First-principles data

Within PET-OMat-S (machine-learned potential), PtAl3 (R-3m, No. 166) is found to have a lowest optical phonon at the zone centre (negative if imaginary) of 91.63 cm⁻¹.
Within DFT (r2SCAN), K2AlTlTe4 (I-42m, No. 121) is found to have a lowest optical phonon at the zone centre (negative if imaginary) of 44.45 cm⁻¹.
TiRhAg2 (I4/mmm, No. 139) (P = 4.5 GPa) was studied in hybrid DFT (HSE06), where its lowest optical phonon at the zone centre (negative if imaginary) equals -44.13 cm⁻¹.
MgZnSSe (P-4m2) was studied in r2SCAN+D4, where its lowest optical phonon at the zone centre (negative if imaginary) equals 56.83 cm⁻¹, its mean electronic relative permittivity equals 4.889, its long-wavelength refractive index (mean over directions) equals 2.211 and its birefringence (extraordinary less ordinary index) equals -0.032.
Within PET-OMAD-S (machine-learned potential), Au3Ag2In (P-6m2, No. 187) (+2.25% [11-20]/[0001] shear strain) is found to have a lowest optical phonon at the zone centre (negative if imaginary) of 33.76 cm⁻¹.
ordered Nb0.5Ta0.5SiC2 (P3m1, No. 156) (uniaxially strained by -1.6% along [11-20]) was studied in PET-OMAD-S (machine-learned potential), where its lowest optical phonon at the zone centre (negative if imaginary) equals 67.69 cm⁻¹.
Ru2Co2Ni (P2/m) (-3% biaxial strain in the (001) plane) was studied in CHGNet 0.3.0 (machine-learned potential), where its lowest optical phonon at the zone centre (negative if imaginary) equals 47.15 cm⁻¹.
Within MACE-MPA-0 (machine-learned potential), ScTiRuFe (F-43m, No. 216) is found to have a lowest optical phonon at the zone centre (negative if imaginary) of 176.2 cm⁻¹.
Within PET-OMAD-S+D3(BJ) (machine-learned potential), In4GaAlAs6 (P3m1, No. 156) is found to have a lowest optical phonon at the zone centre (negative if imaginary) of 27.90 cm⁻¹, a mean lattice thermal conductivity at 300 K of 9.893 W/(m K), a lattice thermal conductivity across the c axis at 300 K of 10.85 W/(m K), a lattice thermal conductivity along the c axis at 300 K of 7.986 W/(m K) and a mean lattice thermal conductivity at 300 K with a single isotope of each element of 9.918 W/(m K).
Within hybrid DFT (HSE06), SrCr2C2 (I4/mmm) (+1% biaxial strain in the (001) plane, other dimensions held) is found to have a lowest optical phonon at the zone centre (negative if imaginary) of 69.50 cm⁻¹.
Within hybrid DFT (HSE06), Lu4SnC2Sb (P-6m2, No. 187) is found to have a lowest optical phonon at the zone centre (negative if imaginary) of 42.19 cm⁻¹.
ordered ScTe0.5S0.5 (R3m, No. 160) was studied in hybrid DFT (HSE06), where its lowest optical phonon at the zone centre (negative if imaginary) equals 144.7 cm⁻¹.
MgLu2RhO6 (R-3, No. 148) was studied in SevenNet-l3i5 (machine-learned potential), where its lowest optical phonon at the zone centre (negative if imaginary) equals 99.17 cm⁻¹.
Within DFT (PBEsol), 2H delafossite silver aluminate (uniaxially strained by +3% along [0001]) is found to have a lowest optical phonon at the zone centre (negative if imaginary) of 59.89 cm⁻¹, a mean electronic relative permittivity of 6.125, a long-wavelength refractive index (mean over directions) of 2.475 and a birefringence (extraordinary less ordinary index) of -0.058.
Cd5S4Se (Imm2) was studied in DFT (r2SCAN), where its lowest optical phonon at the zone centre (negative if imaginary) equals 36.46 cm⁻¹, its mean lattice thermal conductivity at 300 K equals 8.622 W/(m K) and its mean lattice thermal conductivity at 300 K with a single isotope of each element equals 8.853 W/(m K).
MgAlGaSnAs4 (I-4) (at 4 GPa) was studied in PBEsol+D3(BJ), where its lowest optical phonon at the zone centre (negative if imaginary) equals 48.42 cm⁻¹.
Within DFT (PBEsol), BaRh3Ga2 (P6/mmm, No. 191) is found to have a lowest optical phonon at the zone centre (negative if imaginary) of 45.35 cm⁻¹, a resistivity from phonons at 300 K (in the basal plane) of 34.05 μΩ cm, a resistivity from phonons at 300 K (along c) of 6.085 μΩ cm, an electron-phonon coupling constant λ of 0.384 and an electrons' mean free path at 300 K of 9.861 nm.
rhombohedral ZnIn2S4 (R3m) was studied in rVV10, where its lowest optical phonon at the zone centre (negative if imaginary) equals 30.35 cm⁻¹.
LaInF6 (Fm-3m, No. 225) ((001) biaxial strain, ε∥ = +2%, ε⊥ = 0) was studied in DFT (r2SCAN), where its lowest optical phonon at the zone centre (negative if imaginary) equals 56.57 cm⁻¹, its mean electronic relative permittivity equals 1.949, its long-wavelength refractive index (mean over directions) equals 1.396 and its birefringence (extraordinary less ordinary index) equals 0.000.
vacancy-ordered double perovskite cesium hexachlorogermanate (Fm-3m, No. 225) was studied in DFT (PBEsol), where its lowest optical phonon at the zone centre (negative if imaginary) equals 50.01 cm⁻¹.
Within DFT (PBEsol), ordered Cs0.25K0.25Rb0.5AgTe (I4mm, No. 107) is found to have a lowest optical phonon at the zone centre (negative if imaginary) of 34.93 cm⁻¹.
Within PET-OMat-S (machine-learned potential), Mg2YAs2 (P-3m1, No. 164) is found to have a lowest optical phonon at the zone centre (negative if imaginary) of 120.0 cm⁻¹.
Within DFT (r2SCAN), wurtzite aluminum nitride (uniaxially strained by -1% along [0001]) is found to have a lowest optical phonon at the zone centre (negative if imaginary) of 252.3 cm⁻¹, a mean lattice thermal conductivity at 300 K of 341.2 W/(m K), a lattice thermal conductivity across the c axis at 300 K of 352.6 W/(m K), a lattice thermal conductivity along the c axis at 300 K of 318.5 W/(m K) and a mean lattice thermal conductivity at 300 K with a single isotope of each element of 341.6 W/(m K). In experiments on unstrained AlN (2H, P63mc), the thermal conductivity is 2.85 W/(cm K), or 285 W/(m K). In experiments on unstrained AlN (P63mc), the thermal conductivity is 285 W/(m K) (300 K). In experiments on unstrained AlN (hexagonal, P63mc), the thermal conductivity is 285 W/(m K).
Within hybrid DFT (HSE06), Ag4Hg (Immm, No. 71) is found to have a lowest optical phonon at the zone centre (negative if imaginary) of 43.59 cm⁻¹.
Zr4Si2CN (P-3m1) (on the lattice of Ti4Si2CN) was studied in HISS, where its lowest optical phonon at the zone centre (negative if imaginary) equals 127.0 cm⁻¹.
ordered RhBiSe0.75S0.25 (R3, No. 146) was studied in DFT (PBEsol), where its lowest optical phonon at the zone centre (negative if imaginary) equals 75.33 cm⁻¹.
Within DFT (r2SCAN), ordered InP0.25As0.25Sb0.5 (Pmm2, No. 25) is found to have a lowest optical phonon at the zone centre (negative if imaginary) of 37.01 cm⁻¹, a mean lattice thermal conductivity at 300 K of 10.53 W/(m K) and a mean lattice thermal conductivity at 300 K with a single isotope of each element of 10.57 W/(m K).
Pt7Ni2 (P-31m, No. 162) (P = 2.5 GPa) was studied in DFT (r2SCAN), where its lowest optical phonon at the zone centre (negative if imaginary) equals 64.48 cm⁻¹.
K2Ag2ThS4 (C2/m, No. 12) was studied in DFT (PBEsol), where its lowest optical phonon at the zone centre (negative if imaginary) equals 61.95 cm⁻¹, its mean electronic relative permittivity equals 5.655 and its long-wavelength refractive index (mean over directions) equals 2.378.
Within r2SCAN+rVV10, manganese disulfide (P-3m1, No. 164) is found to have a lowest optical phonon at the zone centre (negative if imaginary) of 264.9 cm⁻¹.
Hf8CN (Fm-3m, No. 225) was studied in DFT (PBEsol), where its lowest optical phonon at the zone centre (negative if imaginary) equals 61.59 cm⁻¹.
Within PET-MAD-S 1.6 (machine-learned potential), Pt4S7Te (R3m) is found to have a lowest optical phonon at the zone centre (negative if imaginary) of 84.39 cm⁻¹.